Computed values

Within transition-state theory on optB88-vdW//r²SCAN+rVV10, the reaction Ru(dmbd)(CO)3 → Ru(dmbd)(CO)2* + CO (Ru(dmbd)(CO)3 = tricarbonyl(2,3-dimethylbutadiene)ruthenium) at a full inhibitor layer of trimethoxy(propyl)silane (bound by Si(nPr)(OMe)3 + H* → SiC5H13O2* + CH4O; 2.8 per nm²) on amorphous SiO2 with 4.1 OH per nm² (1.45 nm² cell, gas at 10 Pa) (remark: not checked against measurements; from a constrained structure, not a true saddle; one patch of a glass that a learned potential made; the slab has a lower form; with estimated vibrations) is found to have a log10(k/s⁻¹) from the adsorbed state at 250 °C of -36.6.